Calculated properties

Experiment gives Cu3Pt (Pm-3m) a = 3.717 Å (cubic). When L12 Cu₃Pt is calculated with rev-vdW-DF2, the lattice parameter a is 3.706 Å.